DFT results

Calculations on ScNiGa5 (space group P4/mmm) with DFT (r2SCAN) yield a formation energy per atom of -0.47 eV/atom.
With r2SCAN+rVV10, we obtain for TlBa2LaSe4 (space group P2/m) a formation energy per atom of -1.97 eV/atom.
With DFT (r2SCAN), we obtain for TaFe4B2 (space group Cmmm) a formation energy per atom of -0.28 eV/atom.
With DFT (r2SCAN), we obtain for TaW (space group Cmme) a formation energy per atom of -0.04 eV/atom.
With DFT (r2SCAN), we obtain for La3SiO2N3 (space group Fmm2) a formation energy per atom of -2.34 eV/atom.
With DFT (r2SCAN), we obtain for Y3PdGa3Ge2 (space group P-62m) a formation energy per atom of -0.85 eV/atom.
With r2SCAN+rVV10, we obtain for TlGeSbO4 (space group P21/m) a formation energy per atom of -1.43 eV/atom.
Calculations on Cs2VPoSe2 (space group C2/m) with r2SCAN+rVV10 yield a formation energy per atom of -1.09 eV/atom.
With DFT (r2SCAN), we obtain for AcGa (space group Cmcm) a formation energy per atom of -0.62 eV/atom.
With DFT (r2SCAN), we obtain for Hf2AuSb3 (space group P-4m2) a formation energy per atom of -0.47 eV/atom.
With DFT (r2SCAN), we obtain for Pd4Zn5Al (space group C2/m) a formation energy per atom of -0.53 eV/atom.
With r2SCAN+rVV10, we obtain for C9H5ClINO (space group P21/c) a formation energy per atom of 0.04 eV/atom.